When the Ag_Zn–Vac_O pair in wurtzite zinc monoxide (P6_3mc, hexagonal) (charge +2, spin 1/2, about Cs symmetry, nucleus: Ag with 3 O at 2.04 to 2.13 Å, part of the defect and with the most spin) is calculated with r2SCAN on HSE06 geometries (remark: transition-metal guests' couplings missed their lab check; the orbital term is left out, and may be large), the Fermi contact term a for ¹⁰⁷Ag is 54.4 MHz and the b(¹⁰⁷Ag) (A∥ = a + 2b) is 22.1 MHz.